V2CdCl6 (space group C2/m, monoclinic), Nb on the vanadium site, 1-in-6 replacement; r2SCAN+rVV10 (remark: not the ground state); length of lattice vector a 13.29 angstrom; b lattice parameter 3.657 angstrom; length of lattice vector c 8.627 angstrom; mean dopant-site bond length (CN = 6) 2.574 angstrom; ΔV_atom/V_atom -0.045 %
NdP (space group Fm-3m), La substituting for Nd, 1 in 16; PBEsol; length of lattice vector a 5.781 angstrom; mean dopant-site bond length (CN = 6) 2.934 angstrom; ΔV_atom/V_atom 0.294 %
NbMo3S4Se4 (space group Pmm2, orthorhombic), I on the S site (next to 3 Mo), 1-in-16 replacement; r2SCAN+D3(BJ); length of lattice vector a 3.287 angstrom; b lattice parameter 12.64 angstrom; length of lattice vector c 5.693 angstrom; mean dopant-site bond length (CN = 3) 2.739 angstrom; ΔV_atom/V_atom 1.188 %
LaPd4Zn8 (space group C2/m), Ga substituting for Zn (14-fold site), 1 in 16; r2SCAN; length of lattice vector a 10.33 angstrom; b lattice parameter 8.791 angstrom; length of lattice vector c 5.430 angstrom; mean dopant-site bond length (CN = 14) 2.954 angstrom; ΔV_atom/V_atom 0.107 %
Mn2AsSb (space group P-6m2, hexagonal), Bi on the Sb site, x_Bi = 25%; PBEsol; length of lattice vector a 3.738 angstrom; length of lattice vector c 5.657 angstrom; mean dopant-site bond length (CN = 6) 2.754 angstrom; ΔV_atom/V_atom 1.765 %
Hg3S2Se (space group Cmc21); r2SCAN; length of lattice vector a 12.76 angstrom; b lattice parameter 7.360 angstrom; length of lattice vector c 6.946 angstrom; density 7.584 g/cm^3; average nearest-neighbor distance 2.584 angstrom; shortest nearest-neighbor distance 2.564 angstrom
Ga2B2P3Sb (space group P1); r2SCAN; length of lattice vector a 3.639 angstrom; b lattice parameter 8.296 angstrom; length of lattice vector c 9.598 angstrom
Hf3ZnGa3 (space group C2/m, monoclinic); r2SCAN; length of lattice vector a 10.08 angstrom; b lattice parameter 3.964 angstrom; length of lattice vector c 13.11 angstrom